Simulation summary

With r2SCAN+rVV10, we obtain for Pb2AlBiO6 (space group #225) (remark: doubtful) a hole mass (harmonic mean over directions) of 0.849 m_e.
With DFT-r2SCAN, we obtain for Ag2ZnSiSSe3 (space group #8) (-1.2% biaxial strain parallel to (001)) (remark: doubtful) a hole mass (harmonic mean over directions) of 0.544 m_e.
With DFT-r2SCAN, we obtain for Ba2AsH (space group P4/nmm) a hole mass (harmonic mean over directions) of 0.450 m_e, a shear modulus (Hill average) of 18.60 GPa, a Young's modulus (Hill average) of 47.47 GPa, an elastic constant C11 of 55.24 GPa and an elastic constant C12 of 29.79 GPa.
Calculations on wurtzite AlAs (space group P63mc) (+1% uniaxial strain along [0001]) with rSCAN yield a hole mass (harmonic mean over directions) of 0.320 m_e, an energy relative to the unstrained cell of 1.039 meV/atom and a uniaxial stress, positive in tension of 1.476 GPa.
Calculations on CuLuTe2 (space group R-3m) with TASK yield a hole mass (harmonic mean over directions) of 0.283 m_e.
Calculations on NaCuGa2Te4 (space group #121) with TASK yield a hole mass (harmonic mean over directions) of 0.368 m_e.
With DFT-PBEsol, we obtain for TlPbI2Br (space group #47) (pressure: 1 GPa) a hole mass (harmonic mean over directions) of 0.269 m_e.
Calculations on MgSn3O4 (space group #99) with rev-vdW-DF2 yield a hole mass (harmonic mean over directions) of 0.939 m_e.
Calculations on wurtzite LiBr (space group #186) with DFT (LDA) yield a hole mass (harmonic mean over directions) of 0.966 m_e.
Calculations on ordered In0.6Al0.4P0.8As0.2 (space group #160) with DFT-r2SCAN yield a hole mass (harmonic mean over directions) of 0.248 m_e.
With DFT-r2SCAN, we obtain for Cs2MnF4 (space group I4/mmm) (remark: not the ground state) a hole mass (harmonic mean over directions) of 1.282 m_e, a shear modulus (Hill average) of 15.56 GPa, a Young's modulus (Hill average) of 41.07 GPa, an elastic constant C11 of 67.86 GPa, an elastic constant C12 of 27.48 GPa and an elastic constant C13 of 23.22 GPa.
With MS0, we obtain for Mg2LaBiO6 (space group #146) (remark: doubtful) a hole mass (harmonic mean over directions) of 2.532 m_e.
With optB88-vdW, we obtain for C10H14O4Pt (space group #2) (remark: doubtful) a hole mass (harmonic mean over directions) of 2.244 m_e.
With r2SCAN+D3(BJ), we obtain for C6H11NO2 (space group P-1) (+1% uniaxial strain along [010]) (remark: doubtful: a label or description may not fit the structure that was computed) a hole mass (harmonic mean over directions) of 4.184 m_e and a uniaxial stress, positive in tension of 0.093 GPa.
With DFT-r2SCAN, we obtain for Ga5Al2Sb7 (space group I-4m2) a hole mass (harmonic mean over directions) of 0.103 m_e.
Calculations on cubic KTaO3 with DFT-PBEsol (remark: doubtful) yield a hole mass (harmonic mean over directions) of 1.432 m_e.